1. SiGeO4 (space group Cmmm, no. 65), in the unit cell of SiSnO4: HSE03 theoretical direct band gap 2.687 eV
2. Mo2SSe3, 2D sheet, uniaxial strain of +3.2% parallel to the shortest primitive vector, no Poisson relaxation: HSE06@PBE theoretical direct band gap 1.955 eV
3. Li4GeO4 (space group P-1, no. 2), (001) biaxial strain, ε∥ = +2%, ε⊥ = 0: PBEsol theoretical direct band gap 4.070 eV
4. SnSi2O6 (space group C2, no. 5), +2% axial strain along [001] at fixed cross-section: rev-vdW-DF2 theoretical direct band gap 3.374 eV
5. Al3InN4 (space group Cm), +1.5% uniaxial strain along [010]: GW (G0W0 from PBEsol) theoretical direct band gap 3.627 eV
6. rock-salt YbSe (space group Fm-3m, no. 225): PBE (remark: 4f levels left out) theoretical direct band gap 2.771 eV
7. In2GaP3 (space group Imm2), +1.5% uniaxial strain along [100]: PBE theoretical direct band gap 1.028 eV
8. ScAl2N3 (space group Cm, no. 8), in the unit cell of GaAl2N3: PBE theoretical direct band gap 3.781 eV
9. B1 LiCl: RPBE theoretical direct band gap 6.120 eV; vs experimental value: band gap = 9.5 eV (NaCl structure, approximate value)
10. ilmenite CdSnO3 (space group R-3, no. 148): PBEsol theoretical direct band gap 0.992 eV; vs experimental value: band gap = 3.07 eV (ilmenite)
11. Sc2LaAlO6 (space group R3, no. 146): LDA theoretical direct band gap 4.144 eV
12. CuAu-ordered GaAlN2: LDA theoretical direct band gap 3.211 eV
13. BaPbSn2S4 (space group C2/m, no. 12), +0.5% isotropic strain within the (010) plane: PBEsol0 theoretical direct band gap 2.000 eV
14. Ba3ZrTi2O9 (space group P4mm, no. 99): PBEsol theoretical direct band gap 2.016 eV
15. TeGeO4 (space group Cmmm, no. 65): PBE theoretical direct band gap 1.677 eV
16. Ti3N2O3 (space group Cm), +1% biaxial strain in the (010) plane: HSEsol theoretical direct band gap 2.830 eV
17. ScInN2 (space group R-3m, no. 166), +2% isotropic strain within the (0001) plane: PBE theoretical direct band gap 1.945 eV
18. SiSe2 (space group Ibam, no. 72): PBE+D3 theoretical direct band gap 1.754 eV
19. InGaAl2N4 (space group Pm), +2.4% biaxial strain in the (010) plane, other dimensions held: HSE06@PBE theoretical direct band gap 2.472 eV
20. Mg3ZnSe4 (space group P-43m, no. 215): HSE06+D3(BJ) theoretical direct band gap 3.117 eV
21. PtPdSe4 (space group P21/c): HSE03 theoretical direct band gap 1.123 eV
22. Sn4S2TeSe (space group Pm), at 3 GPa: HSE06 theoretical direct band gap 0.914 eV
23. Cs2Ca2Cl5Br (space group Cmmm, no. 65): HSE06@PBE theoretical direct band gap 6.405 eV
24. Zn2STe (space group P3m1): PBEsol theoretical direct band gap 0.226 eV